r2SCAN+rVV10 gives a Ga<sub>2</sub>S<sub>3</sub> monolayer in the α-In<sub>2</sub>Se<sub>3</sub> structural family (at -2% biaxial strain, uniform polarization reversal at fixed lattice, starting with the fourfold metal below and sixfold above, s is the path length over all atoms) (remark: not checked against measurements) a V(top vacuum) − V(bottom vacuum) at s = 0.29 Å of -1.65 V, a V(top vacuum) − V(bottom vacuum) at s = 0.57 Å of -1.56 V, a V(top vacuum) − V(bottom vacuum) at s = 0.84 Å of -1.34 V, a V(top vacuum) − V(bottom vacuum) at s = 1.12 Å of -1.04 V, a V(top vacuum) − V(bottom vacuum) at s = 1.39 Å of -0.67 V and a V(top vacuum) − V(bottom vacuum) at s = 1.64 Å of -0.31 V.